DFT results

PBE+D3(BJ) predicts that W2Mo2SSe7 [P3m1] (-0.8% biaxial strain in the (0001) plane) has a hole mass (harmonic mean over directions) of 1.169 m_e, an energy relative to the unstrained cell of 1.963 meV/atom and a mean in-plane stress, positive in tension of -1.929 GPa. LDA gives orthorhombic ZnSnN2 [#33] a theoretical band gap of 0.4 eV. LDA predicts that Cl3 In2 K1 [#71] has a theoretical band gap of 1.9 eV. r2SCAN gives C15 TiCo2 [Fd-3m] a density of states within about 0.2 eV of the Fermi level of 1.295 states/eV per atom. PBE predicts that O4 Ti1 Zr1 [#65] (-2.4% biaxial strain in the (100) plane) has a longest distance from O to its first shell of neighbours of 2.077 Å and a strain normal to the (100) plane of 1.118 %. r2SCAN+D3(BJ) gives Se7 Te5 [#1] (+2% biaxial strain in the (001) plane) an energy relative to the unstrained cell of 3.057 meV/atom and a mean in-plane stress, positive in tension of 0.842 GPa. r2SCAN gives Cd3 Mg1 Se4 [#38] (-3% uniaxial strain along [100]) a volume of 28 Å³ per atom. PET-OMAD-S (machine-learned potential) predicts that Hf1 N2 Nb1 [#12] (R-3m order) has a volume of 11 Å³ per atom.